Computed values

| Compound | System | Method | Remark | Calculated mean energy of the majority-spin Mo d level in the gap (above the valence band edge) [eV] | Calculated bottom of the majority-spin Mo d level in the gap (above the valence band edge) [eV] | Calculated top of the majority-spin Mo d level in the gap (above the valence band edge) [eV] | Filling of the majority-spin Mo d level in the gap [%] | Share on Mo of the majority-spin Mo d level in the gap [%] |
|---|---|---|---|---|---|---|---|---|
| ZnO (P63mc) with Mo on 2.78% of the Zn sites (1.2×10²¹ cm⁻³) | periodic array of neutral dopants, at the undoped r2SCAN lattice, site symmetry 3m, no spin-orbit coupling | LAK on r2SCAN geometries | not checked against measurements | 0.82 | 0.8 | 0.850 | 100 | 68 |
| bulk ZnO (P63mc) in which molybdenum occupies 6.25% of the zinc positions (impurity density 2.6×10²¹ cm⁻³) | periodic array of neutral dopants, at the undoped r2SCAN lattice, no spin-orbit coupling | TASK on r2SCAN geometries | not checked against measurements; dopant states pin the Fermi level, so the carrier count is an estimate | 1.79 | 1.70 | 1.90 | 100 | 75 |